Simulation summary

cubic SrBa3Po4 in Pm-3m; PET-MAD-S 1.6 (machine-learned potential); G_VRH 16.70 GPa; modulus of elasticity (Hill average) 42.37 GPa; C11 70.17 GPa; C12 10.75 GPa; C44 11.12 GPa; polycrystalline Poisson's ratio ν (Hill average) 0.269